When rhombohedral O₃SiSn (space group R3̄, #148) is calculated with HSE06+D3, the V/N is 12.8 Å³ per atom.
When monoclinic LiMnO₄Ti (space group C2/c, #15) is calculated with r2SCAN+U, the computed direct gap Eg^dir is 1.69 eV.
We ran DFT (PBEsol) on L21 Cu₂ErIn and found that its compression modulus is 102 GPa.
We ran DFT (r2SCAN) on tetragonal HoPt₇Si₂ (space group I4/mmm, #139) and found that its G-modulus is 73 GPa and its elastic modulus (E) is 197 GPa.